Calculations on TaK3Te3S in #160 with r²SCAN+rVV10 yield a splitting of the top two valence bands of 0.40 eV.

Calculations on Rb2CdPH in P21/m with r²SCAN+rVV10 yield a splitting of the top two valence bands of 0.00 eV.

Calculations on SrBa2As2 in #164 with r²SCAN+rVV10 yield a splitting of the top two valence bands of 0.93 eV.

Calculations on SnRbAs in #156 with r²SCAN+rVV10 yield a splitting of the top two valence bands of 0.74 eV.

Calculations on hafnium silicate in #141 with r²SCAN yield a splitting of the top two valence bands of 0.18 eV.

With r²SCAN+rVV10, we obtain for ZrHTeI in #160 a splitting of the top two valence bands of 0.33 eV.

Calculations on C13H13BrN2O2 in P21 with r²SCAN+rVV10 yield a splitting of the top two valence bands of 0.14 eV.

With r²SCAN, we obtain for Rb3K2AtO6 in C2/m a splitting of the top two valence bands of 0.00 eV.

With r²SCAN+rVV10, we obtain for Bi2DyTl3S6 in #12 a splitting of the top two valence bands of 0.65 eV.

With r²SCAN, we obtain for ReNa5O6 in #12 a splitting of the top two valence bands of 0.00 eV.

Calculations on HgLiRbF4 in #11 with r²SCAN yield a splitting of the top two valence bands of 0.00 eV.

With r²SCAN, we obtain for ordered LiGa0.5Al0.5S2 in #82 a splitting of the top two valence bands of 0.11 eV.

Calculations on C15H10Cl3NO2 in #2 with r²SCAN+rVV10 yield a splitting of the top two valence bands of 0.15 eV.

Calculations on C9H4OF4 in #1 with r²SCAN+rVV10 yield a splitting of the top two valence bands of 0.29 eV.

With r²SCAN+rVV10, we obtain for C4H6O3 in #14 a splitting of the top two valence bands of 0.00 eV.

Calculations on NaRbGeO3 in #33 with r²SCAN yield a splitting of the top two valence bands of 0.00 eV.